Computed values

* hydroxylated m-ZrO2(-111) slab carrying 4.5 bridging OH per nm², tetrakis(dimethylamido)zirconium adsorbed on a full inhibitor layer of bis(dimethylamino)dimethylsilane (bound by SiMe2(NMe2)2 + H* → SiC4H12N* + C2H7N; 2.3 per nm²), less one molecule per cell,, cell footprint 1.33 nm²: r²SCAN+rVV10 shortest distance from the molecule's N to the surface's Zr 2.45 Å, shortest distance from the molecule's Zr to the surface's O 2.31 Å, height of the precursor's Zr above the undisturbed layer's top heavy atom -0.8 Å, net Bader charge of the adsorbed molecule 0.06 e